DFT results

Compound & Space group & Theory & Result \\
\hline
Pt3Si2 & Cmcm & r2SCAN & density 14.21 g/cm³; energy above competing phases 71 meV/atom; cohesive energy 5.94 eV/atom; states at Fermi level 0.30 per eV per atom \\
TcNi7 & Fm-3m & r2SCAN & net moment 0.81 μB/atom \\
Mg2Ga2S5 & P-3m1 & r2SCAN+rVV10 & density 3.22 g/cm³; energy above competing phases 8 meV/atom; cohesive energy 4.00 eV/atom \\
(10-12) BaCa2Sb2 surface & P-3m1 & r2SCAN+rVV10 & surface energy 0.63 J/m2 \\